- Cs1 P1 Pb1 S4(101) surface in #62: r2SCAN+rVV10 surface formation energy 0.3 J/m^2
- Al1 Rh3 Sm3 in #63: r²SCAN K0 102 GPa
- Ga3 Mg1 Pr1 in #63: PBEsol f-electron excitation energy to the unoccupied bands in the Hubbard-I approximation 3.4 eV
- Ba2 O7 Ta2 in #63: HSE06 calculated minimum direct band gap 4.35 eV
- Ge4 Nb5(121) surface in #62: PBEsol surface formation energy 1.8 J/m^2
- β-tin selenide: r2SCAN+rVV10 mass per unit volume 6.21 g/cm³, energy above the convex hull of competing phases 20 meV atom⁻¹, cohesive energy 3.54 eV/atom; vs observed: SnSe (Pnma): density 6.2 g/cm³, cohesive energy 619 kJ/mol, or 3.21 eV per atom (heats of formation)
- Ag1 Mn3 in #221: r²SCAN K0 85 GPa
- Br6 Cr1 Sc1 in #163: r2SCAN+U+rVV10 calculated minimum direct band gap 2.38 eV
- KCuO in I4/mmm, (001) surface: r²SCAN surface formation energy 0.3 J/m^2
- Mg2CdO3 in Immm, (130) surface: r2SCAN+rVV10 surface formation energy 1.1 J/m^2
- CaMg5Sb4 in P-3m1: r2SCAN+rVV10 a-axis lattice thermal conductivity at 300 K (r2SCAN, phonon BTE) 1.78 W/(m·K), phonon thermal conductivity along b at 300 K from r²SCAN Boltzmann transport calculations 1.78 W/(m·K), κph ∥ c (300 K, BTE, r2SCAN) 1.85 W/(m·K), cutoff MFP giving half of the total lattice thermal conductivity at 300 K by the BTE with the r2SCAN meta-GGA 11.6 nm, Tr(κL)/3 of the isotopically pure material at 300 K (BTE, r2SCAN functional) 1.83 W/(m·K), four-phonon scattering rate of heat-carrying phonons normalized to their total rate at 300 K (Boltzmann equation, r2SCAN functional) 13.0 %
- Ir3 Ti4 W1 in #229: r²SCAN (remark: the magnetic order is undecided) magnetic moment 0.0 μ_B/atom
- Ba3 Na1 O21 Ta3 Ti5 in #36: at 0 K, LDA largest clamped electro-optic coefficient 3.23 pm/V, maximum n³r (clamped) 43.6 pm/V, highest ratio of constant-strain n³r to relative permittivity along the field 0.77 pm/V
- Mg1 Se3 Zn2 in #36: r²SCAN mass per unit volume 4.54 g/cm³, energy above the convex hull of competing phases 11 meV atom⁻¹, cohesive energy 3.09 eV/atom
- Bi1 Sc2 Te1 in #194: r²SCAN magnetic moment 0.0 μ_B/atom
- Ag2HgGeSe4 in I-4, (110) surface: r²SCAN (remark: perhaps lowered by a distortion) surface formation energy 0.3 J/m^2